Simulation summary

| Formula | Space group | System | Theory | Result |
|---|---|---|---|---|
| monoclinic Pt$_2$PdNiSi$_4$ | Pm, no. 6 | uniaxial [001] strain of +2% | PBE | lattice parameter along the a axis 5.492 Å; lattice parameter b 3.507 Å; length of lattice vector c 6.075 Å; density ρ 9.475 g/cm^3; mean distance to the closest neighbouring atom 2.401 Å; shortest Ni–neighbor distance in the first coordination shell 2.371 Å |
| tetragonal V$_8$NiAg$_2$Cu | P4/mmm, no. 123 | - | PBE | lattice parameter along the a axis 2.569 Å; length of lattice vector c 25.09 Å |
| InGaAsSb | R3m | -1% uniaxial strain along [0001] | PBEsol | lattice parameter along the a axis 4.320 Å; length of lattice vector c 21.14 Å; density ρ 5.561 g/cm^3; mean distance to the closest neighbouring atom 2.604 Å; shortest In–neighbor distance in the first coordination shell 2.618 Å; maximum first-shell bond length around indium 2.736 Å |
| orthorhombic BaSrRu$_2$O$_6$ | Imm2, no. 44 | - | PBEsol | lattice parameter along the a axis 5.573 Å; lattice parameter b 7.883 Å; length of lattice vector c 5.614 Å; density ρ 7.043 g/cm^3; mean distance to the closest neighbouring atom 2.102 Å; shortest O–neighbor distance in the first coordination shell 1.981 Å |
| monoclinic In$_2$Ga$_3$AlN$_6$ | Cm, no. 8 | +3% biaxial strain parallel to (001) | PBEsol | lattice parameter along the a axis 12.43 Å; lattice parameter b 3.372 Å; length of lattice vector c 7.687 Å; density ρ 5.885 g/cm^3; mean distance to the closest neighbouring atom 1.977 Å; shortest Ga–neighbor distance in the first coordination shell 1.932 Å |
| monoclinic In$_3$Al$_4$P$_5$As$_2$ | Cm, no. 8 | - | PBE | lattice parameter along the a axis 13.51 Å; lattice parameter b 4.060 Å; length of lattice vector c 12.20 Å; density ρ 3.777 g/cm^3; mean distance to the closest neighbouring atom 2.446 Å; β angle of the conventional unit cell 95.75 deg |
| tetragonal ordered K0.5Li0.5HS | P-4m2 | - | PBEsol | lattice parameter along the a axis 5.528 Å; length of lattice vector c 3.807 Å; density ρ 1.601 g/cm^3; mean distance to the closest neighbouring atom 1.885 Å; shortest K–neighbor distance in the first coordination shell 2.941 Å; maximum first-shell bond length around potassium 3.120 Å |
| orthorhombic Ir$_2$NiCuAl$_8$ | C222, no. 21 | - | PBEsol | lattice parameter along the a axis 5.036 Å; lattice parameter b 8.435 Å; length of lattice vector c 8.440 Å; density ρ 6.692 g/cm^3; mean distance to the closest neighbouring atom 2.526 Å |